Relaxed structures from a DFT study of the etch step (*O)3Si(OH) + HF(g) + NH3(g) → (*O)2SiF(OH) + *OH + NH3(g) (HF breaking the Si-O back bond, with NH3 as the proton's relay) on amorphous SiO2 with 2.1 OSiMe3 and 2.1 OH per nm²

They can include metastable forms, forms that only their symmetry keeps from distorting, and reference structures, such as a clean host or a free molecule. Many lattices were held, and may come from another functional. Learned potentials proposed many of the starting structures, and made any amorphous part.

A slab (9 C, 1 F, 40 H, 1 N, 60 O and 32 Si atoms), relaxed in r2SCAN+rVV10 with the first 34 atoms held:
143
Lattice="12.0481 0 0 -0.1842 12.0409 0 0 0 27.5" pbc="T T F"
H 6.495 8.504 6
H 1.397 2.37 6.221
H 5.891 4.253 6.189
H 11.44 11.547 6.235
O 0.269 11.591 6.618
O 0.771 2.226 6.933
O 8.161 3.645 7.092
H 10.633 4.226 7.212
Si 6.606 3.958 7.436
Si 6.571 8.685 7.449
Si 0.771 0.764 7.654
O 7.192 10.182 7.743
H 2.94 4.14 7.884
Si 9.444 3.98 8.027
O 5.941 2.668 8.148
O 7.549 7.546 8.092
O 5.076 8.57 8.086
O 2.237 0.405 8.21
O 6.488 5.182 8.481
O 9.145 0.083 8.704
O 11.695 0.874 8.784
O 9.067 5.368 8.81
O 3.884 10.753 8.875
O 9.703 2.679 8.951
Si 7.654 6.183 8.968
Si 7.948 10.878 9
Si 3.326 0.06 9.347
Si 10.2 1.178 9.301
Si 4.285 9.267 9.312
O 8.806 9.659 9.647
O 2.968 8.441 9.835
O 6.863 11.426 10.101
O 5.329 9.28 10.562
O 2.308 11.819 10.685
Si 3.014 4.295 9.33
O 3.013 5.892 9.448
O 4.474 1.163 9.662
Si 5.366 2.516 9.668
O 4.385 3.748 9.991
O 1.807 3.597 10.163
O 7.33 6.424 10.539
Si 2.852 7.016 10.567
O 6.538 2.622 10.801
O 10.336 1.086 10.908
Si 9.203 9.476 11.212
O 1.409 6.782 11.271
O 10.689 10.012 11.477
O 11.74 3.248 11.567
O 4.144 7.016 11.565
Si 1.307 3.313 11.682
O 9.009 7.966 11.723
Si 7.099 11.481 11.698
O 9.05 3.163 11.783
Si 10.459 2.342 11.939
Si 4.964 8.391 11.903
Si 7.608 2.44 12.01
Si 7.667 7.081 11.973
Si 2.014 0.29 12.143
O 7.922 0.856 12.087
O 8.182 10.364 12.099
O 1.982 1.924 12.226
O 0.325 11.825 12.378
O 6.41 7.995 12.495
O 1.693 4.58 12.653
Si 1.164 6.128 12.744
O 5.829 11.261 12.673
O 3.952 9.235 12.837
Si 11.407 10.612 12.795
O 7.951 6.046 13.173
O 11.699 6.169 13.327
O 0.238 9.373 13.35
O 2.77 11.619 13.268
O 10.721 1.822 13.44
O 7.122 2.81 13.514
O 1.95 7.194 13.706
O 10.297 11.243 13.825
Si 3.366 10.261 13.941
Si 1.152 8.477 14.35
Si 5.948 11.254 14.318
H 8.035 10.422 14.411
Si 10.273 0.696 14.508
Si 8.26 6.404 14.749
O 6.174 0.731 14.81
Si 7.325 1.856 14.839
O 9.73 7.101 14.81
O 7.159 10.277 14.794
O 8.727 1.04 14.866
Si 11.242 6.562 14.866
H 7.091 8.328 14.946
O 2.285 9.498 14.885
O 4.59 10.632 14.925
H 4.448 4.222 15.273
O 7.167 7.448 15.35
O 0.124 7.816 15.404
H 7.782 4.331 15.705
O 8.358 5.112 15.678
O 11.163 0.743 15.834
O 11.479 5.304 15.815
H 5.497 5.439 16.02
O 7.086 2.799 16.118
C 4.862 4.572 16.225
H 10.538 9.651 16.195
H 4.146 1.451 16.48
H 0.5 2.611 16.622
H 1.896 3.693 16.692
H 1.281 10.959 16.729
H 4.023 4.921 16.838
H 9.081 10.499 16.779
H 5.218 9.589 16.969
C 10.133 10.281 16.991
Si 5.779 3.211 17.106
H 6.626 8.781 17.126
C 0.971 3.407 17.205
Si 11.076 11.866 17.234
C 4.674 1.749 17.389
Si 11.881 4.866 17.364
N 6.053 9.512 17.544
C 0.835 11.548 17.536
F 7.143 11.79 17.534
H 1.582 0.441 17.617
H 6.735 10.87 17.555
H 5.252 0.893 17.745
H 1.627 6.555 17.661
H 9.741 3.684 17.754
H 10.157 9.694 17.917
H 3.923 2.005 18.145
H 1.245 2.997 18.182
C 0.71 6.288 18.194
H 0.081 7.182 18.233
C 10.306 4.47 18.263
H 9.667 5.358 18.296
H 9.444 1.008 18.391
H 7.2 4.674 18.489
H 5.765 9.194 18.463
H 0.976 10.989 18.467
C 10.496 0.801 18.613
C 6.543 3.821 18.68
H 11.014 1.748 18.782
H 7.138 3.035 19.154
H 0.982 6.023 19.221
H 10.494 4.147 19.291
H 5.772 4.137 19.39
H 10.528 0.228 19.546

A slab (9 C, 1 F, 40 H, 1 N, 60 O and 32 Si atoms), relaxed in r2SCAN+rVV10 with the first 34 atoms held:
143
Lattice="12.0481 0 0 -0.1842 12.0409 0 0 0 27.5" pbc="T T F"
H 6.495 8.504 6
H 1.397 2.37 6.221
H 5.891 4.253 6.189
H 11.44 11.547 6.235
O 0.269 11.591 6.618
O 0.771 2.226 6.933
O 8.161 3.645 7.092
H 10.633 4.226 7.212
Si 6.606 3.958 7.436
Si 6.571 8.685 7.449
Si 0.771 0.764 7.654
O 7.192 10.182 7.743
H 2.94 4.14 7.884
Si 9.444 3.98 8.027
O 5.941 2.668 8.148
O 7.549 7.546 8.092
O 5.076 8.57 8.086
O 2.237 0.405 8.21
O 6.488 5.182 8.481
O 9.145 0.083 8.704
O 11.695 0.874 8.784
O 9.067 5.368 8.81
O 3.884 10.753 8.875
O 9.703 2.679 8.951
Si 7.654 6.183 8.968
Si 7.948 10.878 9
Si 3.326 0.06 9.347
Si 10.2 1.178 9.301
Si 4.285 9.267 9.312
O 8.806 9.659 9.647
O 2.968 8.441 9.835
O 6.863 11.426 10.101
O 5.329 9.28 10.562
O 2.308 11.819 10.685
Si 3.012 4.293 9.33
O 3.008 5.89 9.45
O 4.474 1.163 9.663
Si 5.366 2.517 9.67
O 4.384 3.748 9.991
O 1.806 3.591 10.159
O 7.326 6.428 10.536
Si 2.851 7.016 10.567
O 6.532 2.624 10.811
O 10.331 1.084 10.908
Si 9.204 9.476 11.212
O 1.408 6.786 11.272
O 10.69 10.01 11.477
O 11.736 3.246 11.563
O 4.143 7.015 11.565
Si 1.304 3.309 11.678
O 9.008 7.968 11.725
Si 7.098 11.479 11.698
O 9.045 3.162 11.786
Si 10.454 2.342 11.938
Si 4.963 8.391 11.902
Si 7.603 2.441 12.021
Si 7.665 7.082 11.971
Si 2.015 0.289 12.143
O 7.913 0.856 12.094
O 8.187 10.368 12.098
O 1.98 1.922 12.226
O 0.327 11.822 12.379
O 6.408 7.995 12.497
O 1.691 4.578 12.646
Si 1.163 6.124 12.74
O 5.829 11.245 12.671
O 3.946 9.232 12.833
Si 11.409 10.609 12.796
O 7.947 6.039 13.162
O 11.697 6.164 13.322
O 0.237 9.368 13.348
O 2.77 11.618 13.27
O 10.72 1.822 13.437
O 7.129 2.809 13.531
O 1.948 7.185 13.709
O 10.306 11.241 13.831
Si 3.363 10.258 13.939
Si 1.148 8.469 14.349
Si 5.951 11.237 14.316
H 8.038 10.409 14.423
Si 10.279 0.696 14.509
Si 8.254 6.379 14.742
O 6.184 0.715 14.801
Si 7.329 1.843 14.848
O 9.725 7.074 14.815
O 7.157 10.257 14.794
O 8.733 1.028 14.871
Si 11.242 6.55 14.862
H 7.084 8.297 14.942
O 2.283 9.491 14.882
O 4.59 10.621 14.923
O 7.161 7.419 15.351
O 0.117 7.808 15.401
O 8.358 5.068 15.643
H 7.727 4.335 15.72
O 11.175 0.757 15.833
O 11.49 5.29 15.807
O 7.089 2.767 16.14
H 4.035 1.896 16.211
H 10.506 9.671 16.173
H 4.941 4.914 16.274
H 0.602 2.65 16.637
H 1.298 10.947 16.667
H 1.944 3.789 16.815
H 9.079 10.537 16.804
H 5.178 9.523 16.954
C 10.133 10.299 16.987
H 6.596 8.731 17.101
H 4.881 0.734 17.247
C 4.544 1.769 17.171
Si 11.108 11.867 17.22
C 1.002 3.455 17.261
C 5.379 4.708 17.256
Si 5.967 2.944 17.388
Si 11.843 4.863 17.371
H 6.192 5.423 17.409
N 6.014 9.45 17.528
C 0.87 11.534 17.484
F 7.045 11.744 17.538
H 1.62 0.427 17.555
H 6.66 10.808 17.551
H 9.766 3.563 17.66
H 1.497 6.626 17.754
H 10.173 9.702 17.905
H 3.811 1.954 17.963
H 4.608 4.907 18.009
H 1.23 3.038 18.248
C 10.253 4.38 18.2
H 9.557 5.225 18.206
C 0.567 6.319 18.242
H -0.101 7.185 18.252
H 9.519 1.02 18.434
H 5.731 9.118 18.443
H 1.028 10.974 18.412
C 10.57 0.79 18.631
H 11.105 1.726 18.807
H 7.208 1.606 19.021
C 6.854 2.64 18.985
H 7.712 3.308 19.102
H 10.415 4.06 19.233
H 0.8 6.063 19.28
H 10.611 0.2 19.552
H 6.183 2.801 19.835

A slab (9 C, 1 F, 37 H, 60 O and 32 Si atoms), relaxed in r2SCAN+rVV10 with the first 34 atoms held:
139
Lattice="12.0481 0 0 -0.1842 12.0409 0 0 0 27.5" pbc="T T F"
H 6.495 8.504 6
H 1.397 2.37 6.221
H 5.891 4.253 6.189
H 11.44 11.547 6.235
O 0.269 11.591 6.618
O 0.771 2.226 6.933
O 8.161 3.645 7.092
H 10.633 4.226 7.212
Si 6.606 3.958 7.436
Si 6.571 8.685 7.449
Si 0.771 0.764 7.654
O 7.192 10.182 7.743
H 2.94 4.14 7.884
Si 9.444 3.98 8.027
O 5.941 2.668 8.148
O 7.549 7.546 8.092
O 5.076 8.57 8.086
O 2.237 0.405 8.21
O 6.488 5.182 8.481
O 9.145 0.083 8.704
O 11.695 0.874 8.784
O 9.067 5.368 8.81
O 3.884 10.753 8.875
O 9.703 2.679 8.951
Si 7.654 6.183 8.968
Si 7.948 10.878 9
Si 3.326 0.06 9.347
Si 10.2 1.178 9.301
Si 4.285 9.267 9.312
O 8.806 9.659 9.647
O 2.968 8.441 9.835
O 6.863 11.426 10.101
O 5.329 9.28 10.562
O 2.308 11.819 10.685
Si 2.99 4.303 9.329
O 3.019 5.899 9.451
O 4.476 1.162 9.672
Si 5.348 2.529 9.651
O 4.352 3.74 9.991
O 1.777 3.618 10.162
O 7.343 6.432 10.532
Si 2.861 7.02 10.573
O 6.541 2.706 10.739
O 10.347 1.095 10.909
Si 9.254 9.494 11.194
O 1.424 6.783 11.28
O 10.745 10.035 11.421
O 11.758 3.236 11.629
O 4.151 7.03 11.577
O 9.069 3.198 11.748
Si 1.324 3.323 11.697
O 9.05 7.984 11.712
Si 7.125 11.477 11.732
Si 7.616 2.497 11.923
Si 4.983 8.397 11.91
O 7.88 0.914 11.988
Si 10.456 2.345 11.95
Si 7.726 7.076 11.954
Si 2.044 0.303 12.145
O 8.265 10.405 12.075
O 2.032 1.94 12.221
O 0.362 11.844 12.41
O 6.449 7.982 12.47
O 1.731 4.587 12.66
Si 1.193 6.133 12.756
Si 11.434 10.615 12.767
O 4.028 9.258 12.88
O 6.013 11.209 12.882
O 8.021 6.011 13.111
O 2.85 11.663 13.244
O 11.728 6.166 13.331
O 0.249 9.357 13.296
O 7.06 2.89 13.405
O 10.635 1.809 13.456
O 1.974 7.206 13.715
H 6.984 9.155 13.734
H 5.33 1.084 13.791
O 10.323 11.225 13.793
Si 3.412 10.301 13.963
Si 1.163 8.499 14.328
Si 10.132 0.638 14.453
O 5.899 0.903 14.55
O 8.528 0.935 14.638
O 6.973 9.584 14.601
Si 6.097 10.983 14.609
Si 7.241 1.902 14.69
Si 8.364 6.153 14.713
O 9.75 6.998 14.842
O 2.271 9.549 14.844
Si 11.293 6.554 14.878
H 4.164 3.496 15.032
O 4.548 10.704 15.007
H 5.199 4.926 15.231
O 8.69 4.704 15.322
O 0.124 7.854 15.386
H 7.051 7.853 15.396
O 7.165 6.89 15.504
H 8.03 4.129 15.737
C 4.637 4.154 15.768
O 11.627 5.312 15.818
O 10.841 0.734 15.88
F 6.744 11.463 16.012
O 7.08 2.697 16.071
H 10.268 9.626 16.146
H 3.834 4.665 16.311
H 0.334 2.512 16.637
H 1.849 3.422 16.626
H 0.985 10.92 16.6
H 8.802 10.412 16.744
H 4.545 1.07 16.942
Si 5.738 3.24 16.958
C 9.856 10.222 16.966
C 0.922 3.257 17.183
Si 10.805 11.797 17.231
Si -0.045 4.833 17.357
C 0.571 11.457 17.459
H 1.327 0.341 17.579
H 1.881 6.378 17.579
C 4.91 1.76 17.707
H 9.811 3.792 17.79
H 6.902 5.265 17.757
H 9.899 9.604 17.87
H 1.185 2.835 18.158
C 6.453 4.384 18.226
C 0.976 6.169 18.159
H 0.416 7.105 18.235
H 5.599 1.204 18.349
H 4.055 2.07 18.317
C 10.412 4.563 18.28
H 9.815 5.481 18.304
H 0.744 10.837 18.344
H 9.24 0.986 18.458
C 10.285 0.724 18.654
H 10.839 1.651 18.82
H 7.221 3.885 18.825
H 5.673 4.737 18.908
H 1.284 5.879 19.168
H 10.59 4.252 19.315
H 10.315 0.143 19.581

A slab (9 C, 1 F, 37 H, 60 O and 32 Si atoms), relaxed in r2SCAN+rVV10 with the first 34 atoms held:
139
Lattice="12.0481 0 0 -0.1842 12.0409 0 0 0 27.5" pbc="T T F"
H 6.495 8.504 6
H 1.397 2.37 6.221
H 5.891 4.253 6.189
H 11.44 11.547 6.235
O 0.269 11.591 6.618
O 0.771 2.226 6.933
O 8.161 3.645 7.092
H 10.633 4.226 7.212
Si 6.606 3.958 7.436
Si 6.571 8.685 7.449
Si 0.771 0.764 7.654
O 7.192 10.182 7.743
H 2.94 4.14 7.884
Si 9.444 3.98 8.027
O 5.941 2.668 8.148
O 7.549 7.546 8.092
O 5.076 8.57 8.086
O 2.237 0.405 8.21
O 6.488 5.182 8.481
O 9.145 0.083 8.704
O 11.695 0.874 8.784
O 9.067 5.368 8.81
O 3.884 10.753 8.875
O 9.703 2.679 8.951
Si 7.654 6.183 8.968
Si 7.948 10.878 9
Si 3.326 0.06 9.347
Si 10.2 1.178 9.301
Si 4.285 9.267 9.312
O 8.806 9.659 9.647
O 2.968 8.441 9.835
O 6.863 11.426 10.101
O 5.329 9.28 10.562
O 2.308 11.819 10.685
Si 2.989 4.303 9.324
O 3.018 5.902 9.437
Si 5.344 2.53 9.649
O 4.474 1.162 9.664
O 4.346 3.742 9.987
O 1.769 3.629 10.152
O 7.354 6.416 10.534
Si 2.838 7.017 10.558
O 6.547 2.714 10.714
O 10.337 1.104 10.912
O 1.392 6.786 11.248
Si 9.273 9.498 11.19
O 10.758 10.039 11.448
O 11.746 3.261 11.602
O 4.116 7.028 11.58
O 9.052 3.211 11.715
Si 1.312 3.337 11.685
O 9.058 7.987 11.703
Si 7.154 11.487 11.735
Si 10.441 2.375 11.935
Si 7.592 2.524 11.925
Si 7.754 7.058 11.948
Si 4.969 8.379 11.892
O 7.844 0.934 12.005
Si 2.031 0.318 12.139
O 8.295 10.418 12.068
O 2.015 1.954 12.208
O 6.432 7.921 12.445
O 0.339 11.881 12.407
O 1.72 4.609 12.644
Si 1.178 6.154 12.735
Si 11.392 10.681 12.8
O 4.078 9.268 12.903
O 6.106 11.144 12.94
O 8.072 6.02 13.117
O 2.81 11.643 13.239
O 11.725 6.176 13.341
O 10.628 1.873 13.45
O 7.042 2.978 13.374
O 0.197 9.442 13.4
O 1.951 7.262 13.662
H 6.709 8.646 13.838
O 10.257 11.319 13.785
Si 3.411 10.319 13.959
Si 1.153 8.533 14.341
Si 10.054 0.741 14.451
Si 6.126 10.655 14.517
O 8.472 1.1 14.636
O 5.717 1.209 14.595
Si 7.129 2.019 14.692
Si 8.469 6.023 14.709
O 6.77 9.177 14.658
Si 11.34 6.54 14.905
O 9.788 6.96 14.898
O 2.3 9.545 14.855
O 4.576 10.734 14.99
H 4.192 3.815 15.197
O 8.897 4.547 15.167
H 5.311 0.903 15.412
O 0.16 7.844 15.414
H 5.196 5.242 15.53
O 7.252 6.587 15.614
H 7.056 7.538 15.568
H 8.276 4.02 15.703
F 6.897 11.362 15.708
O 11.73 5.297 15.824
O 10.767 0.801 15.884
C 4.658 4.408 15.99
H 10.323 9.663 16.037
O 7.094 2.865 16.078
H 1.01 11.114 16.43
H 0.436 2.516 16.647
H 3.858 4.832 16.607
H 8.856 10.351 16.739
H 1.945 3.43 16.763
C 9.929 10.209 16.898
H 4.202 1.458 17.016
Si 5.806 3.392 17.034
C 0.98 3.251 17.247
Si 10.811 11.821 17.182
Si -0.009 4.817 17.375
C 0.592 11.531 17.352
H 1.319 0.411 17.577
C 4.933 1.882 17.713
H 9.861 3.717 17.734
H 1.864 6.413 17.664
H 10.051 9.562 17.774
H 5.637 1.094 17.999
H 7.106 5.249 17.976
H 1.173 2.814 18.232
C 10.411 4.526 18.224
H 9.785 5.424 18.184
C 0.958 6.163 18.226
H 0.8 10.813 18.152
H 0.368 7.08 18.314
C 6.583 4.383 18.391
H 9.232 0.876 18.516
H 4.368 2.153 18.611
C 10.294 0.656 18.667
H 10.808 1.603 18.85
H 7.301 3.79 18.966
H 5.82 4.754 19.083
H 1.26 5.86 19.233
H 10.543 4.259 19.277
H 10.384 0.043 19.569

A slab (9 C, 1 F, 37 H, 60 O and 32 Si atoms), relaxed in r2SCAN+rVV10 with the first 34 atoms held:
139
Lattice="12.0481 0 0 -0.1842 12.0409 0 0 0 27.5" pbc="T T F"
H 6.495 8.504 6
H 1.397 2.37 6.221
H 5.891 4.253 6.189
H 11.44 11.547 6.235
O 0.269 11.591 6.618
O 0.771 2.226 6.933
O 8.161 3.645 7.092
H 10.633 4.226 7.212
Si 6.606 3.958 7.436
Si 6.571 8.685 7.449
Si 0.771 0.764 7.654
O 7.192 10.182 7.743
H 2.94 4.14 7.884
Si 9.444 3.98 8.027
O 5.941 2.668 8.148
O 7.549 7.546 8.092
O 5.076 8.57 8.086
O 2.237 0.405 8.21
O 6.488 5.182 8.481
O 9.145 0.083 8.704
O 11.695 0.874 8.784
O 9.067 5.368 8.81
O 3.884 10.753 8.875
O 9.703 2.679 8.951
Si 7.654 6.183 8.968
Si 7.948 10.878 9
Si 3.326 0.06 9.347
Si 10.2 1.178 9.301
Si 4.285 9.267 9.312
O 8.806 9.659 9.647
O 2.968 8.441 9.835
O 6.863 11.426 10.101
O 5.329 9.28 10.562
O 2.308 11.819 10.685
Si 3.029 4.291 9.336
O 3.112 5.884 9.501
O 4.503 1.126 9.681
Si 5.388 2.495 9.686
O 4.379 3.701 10.001
O 1.793 3.604 10.14
O 7.328 6.378 10.544
Si 2.854 7.028 10.581
O 10.314 1.103 10.912
O 6.512 2.583 10.872
O 1.37 6.755 11.188
Si 9.086 9.498 11.242
H 4.837 11.737 11.325
O 11.713 3.26 11.56
O 10.53 10.095 11.584
Si 1.285 3.311 11.657
O 4.065 7.119 11.667
O 9.013 7.956 11.663
Si 6.959 11.482 11.724
O 8.998 3.143 11.823
Si 10.428 2.357 11.942
Si 7.706 7.047 11.96
Si 4.992 8.436 11.966
Si 1.933 0.279 12.119
Si 7.581 2.379 12.092
O 7.941 10.26 12.104
O 5.372 11.522 12.096
O 7.902 0.8 12.151
O 1.944 1.916 12.204
O 0.22 11.872 12.297
O 6.42 7.908 12.5
O 1.695 4.583 12.613
Si 1.123 6.119 12.665
Si 11.346 10.67 12.841
O 4.198 9.32 13.07
O 8.111 6.067 13.175
O 2.586 11.497 13.225
O 11.669 6.103 13.281
O 0.215 9.451 13.376
O 10.679 1.88 13.464
O 7.145 2.749 13.627
O 1.878 7.226 13.602
F 4.809 1.219 13.703
Si 3.353 10.32 14.032
O 10.341 11.317 13.957
O 6.662 11.306 14.104
Si 1.104 8.479 14.321
H 7.553 8.728 14.398
H 7.52 11.577 14.469
Si 5.574 0.172 14.625
Si 10.313 0.776 14.579
Si 8.378 6.649 14.695
O 8.333 8.272 14.734
H 2.431 3.109 14.937
Si 11.444 6.306 14.909
O 2.3 9.418 14.89
O 8.751 1.039 14.993
Si 7.507 2.11 15.091
O 4.302 11.116 15.091
O 9.87 6.247 15.19
H 3.306 5.943 15.292
O 0.052 7.766 15.337
O 6.268 1.204 15.678
H 7.224 5.06 15.683
O 0.162 5.154 15.714
O 7.271 6.029 15.693
O 11.223 0.946 15.887
H 1.187 2.356 15.942
C 2.034 3.047 15.955
O 7.778 3.305 16.125
C 2.92 5.935 16.314
H 1.133 10.642 16.44
H 10.179 10.057 16.483
H 2.82 2.62 16.588
Si 1.527 4.727 16.565
H 2.641 6.96 16.579
H 1.933 0.177 16.937
H 3.748 5.649 16.973
C 1.026 11.434 17.182
Si 11.532 0.058 17.269
C 10.113 10.708 17.362
H 9.079 11.059 17.433
H 10.173 4.011 17.666
Si 7.79 3.428 17.807
H 6.183 5.308 17.906
H 9.184 5.448 17.893
H 8.566 1.075 18.038
H 5.348 3.742 17.97
H 1.314 11.009 18.149
C 9.31 4.408 18.208
H 10.305 10.084 18.241
C 6.229 4.295 18.313
H 6.84 1.222 18.374
C 1.078 4.728 18.372
C 7.81 1.706 18.512
H 0.23 4.079 18.596
C 11.438 1.21 18.729
H 10.582 1.886 18.704
H 0.816 5.74 18.699
H 0.297 1.819 18.778
H 1.928 4.396 18.977
H 9.542 4.398 19.277
H 6.171 4.366 19.404
H 8.029 1.73 19.584
H 11.381 0.633 19.658

A slab (9 C, 1 F, 37 H, 60 O and 32 Si atoms), relaxed in r2SCAN+rVV10 with the first 34 atoms held:
139
Lattice="12.0481 0 0 -0.1842 12.0409 0 0 0 27.5" pbc="T T F"
H 6.495 8.504 6
H 1.397 2.37 6.221
H 5.891 4.253 6.189
H 11.44 11.547 6.235
O 0.269 11.591 6.618
O 0.771 2.226 6.933
O 8.161 3.645 7.092
H 10.633 4.226 7.212
Si 6.606 3.958 7.436
Si 6.571 8.685 7.449
Si 0.771 0.764 7.654
O 7.192 10.182 7.743
H 2.94 4.14 7.884
Si 9.444 3.98 8.027
O 5.941 2.668 8.148
O 7.549 7.546 8.092
O 5.076 8.57 8.086
O 2.237 0.405 8.21
O 6.488 5.182 8.481
O 9.145 0.083 8.704
O 11.695 0.874 8.784
O 9.067 5.368 8.81
O 3.884 10.753 8.875
O 9.703 2.679 8.951
Si 7.654 6.183 8.968
Si 7.948 10.878 9
Si 3.326 0.06 9.347
Si 10.2 1.178 9.301
Si 4.285 9.267 9.312
O 8.806 9.659 9.647
O 2.968 8.441 9.835
O 6.863 11.426 10.101
O 5.329 9.28 10.562
O 2.308 11.819 10.685
Si 3.034 4.32 9.341
O 3.145 5.905 9.554
O 4.493 1.138 9.657
Si 5.376 2.493 9.68
O 4.369 3.7 10.005
O 1.766 3.683 10.129
O 7.275 6.459 10.519
Si 2.876 7.054 10.63
O 10.291 1.106 10.905
O 6.511 2.583 10.864
Si 9.285 9.396 11.158
O 1.405 6.804 11.263
O 10.798 9.858 11.382
O 11.649 3.318 11.47
Si 1.218 3.369 11.623
O 4.075 7.179 11.726
O 9.008 7.914 11.7
Si 7.188 11.388 11.7
Si 10.434 2.36 11.935
O 8.979 3.118 11.941
Si 7.626 7.09 11.962
Si 4.956 8.534 12.004
O 8.388 10.392 12.024
Si 1.925 0.349 12.072
O 7.931 0.786 12.084
O 1.891 1.976 12.146
Si 7.549 2.345 12.099
O 0.23 11.876 12.158
O 6.418 8.052 12.527
O 1.59 4.594 12.645
Si 1.096 6.149 12.719
Si 11.483 10.581 12.651
O 6.124 10.968 12.858
O 4.047 9.45 13.006
O 7.877 5.979 13.093
O 11.604 6.249 13.222
O 0.426 9.434 13.19
O 2.575 11.673 13.242
O 10.889 1.812 13.38
O 7.002 2.496 13.631
O 1.887 7.149 13.745
O 10.42 11.204 13.747
Si 3.247 10.441 14.043
H 8.892 10.422 14.216
Si 1.137 8.496 14.303
Si 10.49 0.672 14.445
Si 6.642 10.768 14.417
Si 8.235 6.108 14.69
O 8.088 10.121 14.667
Si 11.173 6.611 14.775
O 9.613 6.966 14.801
O 8.987 1.058 14.886
Si 7.453 1.571 14.926
O 2.259 9.469 14.921
O 6.63 0.184 15.087
F 5.816 9.609 15.147
O 4.013 11.288 15.187
O 8.569 4.679 15.333
H 6.795 7.74 15.262
O -0.052 7.958 15.257
H 4.453 3.72 15.425
O 7.039 6.838 15.5
H 7.913 4.033 15.635
O 11.468 0.664 15.707
O 11.601 5.398 15.718
H 1.963 3.563 16.038
H 5.442 5.063 16.03
H 4.262 10.797 15.974
O 7.185 2.492 16.217
C 4.881 4.172 16.326
H 0.516 2.656 16.463
H 10.732 9.694 16.472
C 1.207 3.424 16.817
H 2.289 6.493 16.751
H 4.486 1.019 16.874
H 9.282 10.59 16.925
H 4.049 4.504 16.956
H 1.471 10.949 16.952
Si 0.325 5.025 17.134
Si 5.947 2.964 17.248
C 10.33 10.419 17.186
Si 11.304 12.001 17.224
H 1.819 0.563 17.545
C 1.557 6.36 17.555
C 1.041 11.69 17.633
C 4.989 1.453 17.743
H 1.714 3.048 17.712
H 1.07 7.324 17.729
H 9.717 1.482 18.021
H 10.267 4.224 18.139
H 5.637 0.689 18.183
H 10.351 9.948 18.176
H 7.398 4.632 18.332
C 10.692 1.159 18.405
C 11.061 4.909 18.448
H 4.223 1.709 18.483
H 2.111 6.096 18.462
H 11.302 2.052 18.557
H 10.604 5.891 18.61
C 6.808 3.776 18.677
H 1.15 11.309 18.654
H 7.486 3.083 19.183
H 10.529 0.693 19.382
H 6.091 4.145 19.416
H 11.458 4.564 19.408

A slab (9 C, 1 F, 40 H, 1 N, 60 O and 32 Si atoms), relaxed in r2SCAN+rVV10 with the first 34 atoms held:
143
Lattice="12.0481 0 0 -0.1842 12.0409 0 0 0 27.5" pbc="T T F"
H 6.495 8.504 6
H 1.397 2.37 6.221
H 5.891 4.253 6.189
H 11.44 11.547 6.235
O 0.269 11.591 6.618
O 0.771 2.226 6.933
O 8.161 3.645 7.092
H 10.633 4.226 7.212
Si 6.606 3.958 7.436
Si 6.571 8.685 7.449
Si 0.771 0.764 7.654
O 7.192 10.182 7.743
H 2.94 4.14 7.884
Si 9.444 3.98 8.027
O 5.941 2.668 8.148
O 7.549 7.546 8.092
O 5.076 8.57 8.086
O 2.237 0.405 8.21
O 6.488 5.182 8.481
O 9.145 0.083 8.704
O 11.695 0.874 8.784
O 9.067 5.368 8.81
O 3.884 10.753 8.875
O 9.703 2.679 8.951
Si 7.654 6.183 8.968
Si 7.948 10.878 9
Si 3.326 0.06 9.347
Si 10.2 1.178 9.301
Si 4.285 9.267 9.312
O 8.806 9.659 9.647
O 2.968 8.441 9.835
O 6.863 11.426 10.101
O 5.329 9.28 10.562
O 2.308 11.819 10.685
Si 3.01 4.294 9.332
O 2.999 5.891 9.462
O 4.473 1.163 9.661
Si 5.365 2.516 9.667
O 4.384 3.748 9.99
O 1.804 3.587 10.156
O 7.319 6.437 10.53
Si 2.845 7.02 10.577
O 6.539 2.615 10.797
O 10.345 1.095 10.908
Si 9.208 9.477 11.21
O 1.408 6.793 11.297
O 10.688 10.026 11.479
O 11.742 3.263 11.575
O 4.141 7.019 11.573
Si 1.311 3.316 11.68
O 9.017 7.965 11.713
Si 7.105 11.476 11.701
O 9.046 3.164 11.786
Si 10.461 2.352 11.941
Si 4.97 8.392 11.904
Si 7.609 2.43 12.005
Si 7.673 7.083 11.962
Si 2.016 0.293 12.141
O 7.938 0.849 12.077
O 8.182 10.353 12.103
O 1.981 1.925 12.222
O 0.333 11.818 12.389
O 6.413 7.987 12.499
O 1.727 4.579 12.642
O 5.851 11.257 12.698
Si 1.184 6.118 12.766
O 3.958 9.238 12.839
Si 11.403 10.615 12.804
O 7.974 6.02 13.125
O 2.785 11.631 13.26
O 10.723 1.828 13.438
O 11.737 6.122 13.386
O 0.216 9.361 13.356
O 7.099 2.777 13.504
O 1.967 7.203 13.719
O 10.302 11.257 13.836
Si 3.368 10.273 13.934
Si 5.961 11.223 14.344
Si 1.14 8.48 14.358
H 8.017 10.34 14.386
Si 10.289 0.713 14.519
H 4.314 3.167 14.685
Si 8.324 6.297 14.705
Si 7.33 1.857 14.844
H 5.143 4.724 14.767
O 9.752 7.068 14.792
O 7.166 10.246 14.839
O 6.212 0.692 14.87
O 8.743 1.061 14.893
Si 11.268 6.534 14.92
O 2.275 9.513 14.867
O 4.584 10.63 14.93
H 3.811 7.177 15.061
H 7.19 8.2 15.173
C 4.593 3.983 15.36
O 7.19 7.252 15.379
O 0.135 7.812 15.424
O 8.516 4.929 15.489
H 7.873 4.241 15.735
H 3.674 4.45 15.726
O 11.185 0.774 15.84
H 5.257 7.149 15.845
O 11.481 5.306 15.904
N 4.264 7.35 15.955
O 7.068 2.797 16.125
H 4.171 8.34 16.155
H 10.597 9.676 16.169
H 1.37 11.082 16.579
Si 5.601 3.357 16.795
H 9.151 10.495 16.788
H 4.489 1.145 16.936
H 0.666 2.768 16.898
H 3.61 6.515 16.99
C 10.211 10.296 16.982
Si 11.163 11.88 17.22
H 1.861 4.036 17.28
H 9.639 3.401 17.514
Si 11.629 4.894 17.517
H 6.612 5.509 17.497
C 0.929 11.571 17.452
H 1.653 0.467 17.621
C 4.744 1.943 17.638
C 0.906 3.594 17.575
F 3.137 5.923 17.664
H 10.262 9.695 17.896
C 6.104 4.675 17.99
H 3.813 2.308 18.086
C 9.991 4.244 18.114
H 9.227 5.024 18.07
H 0.998 6.81 18.174
H 1.105 10.921 18.315
H 5.355 1.516 18.438
H 11.317 7.197 18.354
H 9.581 1.019 18.495
H 5.215 5.074 18.487
C 0.027 6.418 18.482
H 1.029 3.19 18.585
C 10.633 0.769 18.659
H 6.784 4.269 18.745
H 11.172 1.698 18.85
H 10.074 3.91 19.154
H 10.691 0.154 19.564
H 0.086 6.185 19.551
